Aluminum-site arsenic (AsAl) in wurtzite aluminium nitride (q = -3, S = 1/2, approximately C1 symmetry) was studied in r²SCAN on HSE06 geometries (remark: this charge is never the stable one), where its net spin magnetization summed over all Al sites equals 0.16 electrons, its net spin magnetization summed over all As sites equals 0.44 electrons and its net spin magnetization summed over all N sites equals 0.40 electrons.
Within PBEsol on HSE06 geometries, a defect pair of the aluminum vacancy and oxygen-site fluorine (VAl–FO) in corundum (aluminum(III) oxide) (q = -1, S = 1/2, approximately C1 symmetry) is found to have a net spin magnetization summed over all Al sites of 0.00 electrons, a net spin magnetization summed over all F sites of 0.00 electrons and a net spin magnetization summed over all O sites of 1.00 electrons.